First-principles data

DFT-PBE run on Mn3AlB in Pm-3m, #221, at 10 GPa finished: density of states within about 0.2 eV of the Fermi energy = 0.929 states/eV per atom, largest local magnetic moment (spin contribution) = 1.635 μB
r2SCAN+rVV10 run on Tl2Ga2SbBi3 in Pm finished: density of states within about 0.2 eV of the Fermi energy = 0.449 states/eV per atom
DFT (LDA) run on Ta2Nb2CN3 in I4/mmm, #139, at 10 GPa finished: density of states within about 0.2 eV of the Fermi energy = 0.438 states/eV per atom
DFT (LDA) run on BaGd in Pm-3m, #221, +2% biaxial strain in the (001) plane, other dimensions held (remark: doubtful) finished: density of states within about 0.2 eV of the Fermi energy = 3.613 states/eV per atom, spin polarization ratio near the Fermi energy = -50.75 %
PBE+D3(BJ) run on HfReS2Se2 in P-6m2, #187 finished: density of states within about 0.2 eV of the Fermi energy = 0.431 states/eV per atom
optB86b-vdW run on K2BiNbO6 in Pm, #6, on the lattice of K2TaNbO6 (remark: doubtful) finished: density of states within about 0.2 eV of the Fermi energy = 0.056 states/eV per atom
WC run on Th2Sn in I4/mcm, #140 finished: density of states within about 0.2 eV of the Fermi energy = 0.815 states/eV per atom
AM05 run on NbSiC2 in P3m1, #156 finished: density of states within about 0.2 eV of the Fermi energy = 0.595 states/eV per atom, ⟨vF⟩ = 2.999 10⁵ m/s
DFT (LDA) run on Li2AuAgSn2 in P-6m2, #187, -1% biaxial strain in the (0001) plane finished: density of states within about 0.2 eV of the Fermi energy = 0.262 states/eV per atom, E(ε) − E(0) = 2.622 meV atom⁻¹, average in-plane stress (σxx + σyy)/2 (tensile > 0) = -2.296 GPa
DFT-PBEsol run on CoNi3Ge2Si2 in Pm, #6 finished: density of states within about 0.2 eV of the Fermi energy = 0.304 states/eV per atom
PBE+D3(BJ) run on GaS (gallium(II) sulfide) in P6_3/mmc, #194, started as NiAs type finished: density of states within about 0.2 eV of the Fermi energy = 0.284 states/eV per atom, ⟨vF⟩ = 8.331 10⁵ m/s, relative energy vs. the P63/mmc polymorph = 246.6 meV atom⁻¹
DFT (LDA) run on NbPtS2Se2 in P2/m, #10, on the lattice of VPtS2Se2 finished: density of states within about 0.2 eV of the Fermi energy = 0.663 states/eV per atom
DFT-PBE run on Pt2PdNiSi4 in Pm finished: density of states within about 0.2 eV of the Fermi energy = 0.277 states/eV per atom
DFT-PBE run on ReC2 in P6_3/mmc, #194, on the lattice of ReB2 finished: density of states within about 0.2 eV of the Fermi energy = 0.589 states/eV per atom
DFT (LDA) run on Sn3CuO4 in P4mm, #99 finished: density of states within about 0.2 eV of the Fermi energy = 0.347 states/eV per atom, largest local magnetic moment (spin contribution) = 0.000 μB
DFT (LDA) run on BiGaAsSb in R3m, #160 finished: density of states within about 0.2 eV of the Fermi energy = 0.541 states/eV per atom
DFT-PBEsol run on EuIn2Si2 in P4mm, #99, +1.2% uniaxial strain along [001] (remark: doubtful: the k-mesh, or the interpolation on it, may be too coarse) finished: density of states within about 0.2 eV of the Fermi energy = 0.448 states/eV per atom, spin polarization ratio near the Fermi energy = 52.99 %
DFT (LDA) run on ZrRh3 in Pm-3m, #221, on the lattice of VRh3 finished: density of states within about 0.2 eV of the Fermi energy = 0.721 states/eV per atom, ⟨vF⟩ = 5.213 10⁵ m/s
DFT (r2SCAN) run on MnCoNi2 in Pmmm, #47, -0.8% biaxial strain in the (001) plane (remark: not the ground state) finished: density of states within about 0.2 eV of the Fermi energy = 0.507 states/eV per atom, ⟨vF⟩ = 4.504 10⁵ m/s, spin polarization ratio near the Fermi energy = -47.90 %, largest local magnetic moment (spin contribution) = 3.559 μB
DFT-PBE run on CuZnS2 in P-4m2, +2% biaxial strain in the (110) plane finished: density of states within about 0.2 eV of the Fermi energy = 0.653 states/eV per atom, ⟨vF⟩ = 3.202 10⁵ m/s, E(ε) − E(0) = 2.826 meV atom⁻¹, average in-plane stress (σxx + σyy)/2 (tensile > 0) = 1.316 GPa
DFT-PBE run on TiMoRu3Co3 in P-4m2 finished: density of states within about 0.2 eV of the Fermi energy = 1.022 states/eV per atom
DFT-PBE run on B1 cerium monosulfide (remark: doubtful) finished: density of states within about 0.2 eV of the Fermi energy = 2.473 states/eV per atom
DFT (LDA) run on NbTe2 (niobium ditelluride), isolated sheet finished: density of states within about 0.2 eV of the Fermi energy = 0.732 states/eV per atom
DFT-PBEsol run on Hf2Ti2VN5 in C2/m, #12, -1% biaxial strain in the (001) plane finished: density of states within about 0.2 eV of the Fermi energy = 0.392 states/eV per atom, E(ε) − E(0) = 4.021 meV atom⁻¹, average in-plane stress (σxx + σyy)/2 (tensile > 0) = -6.240 GPa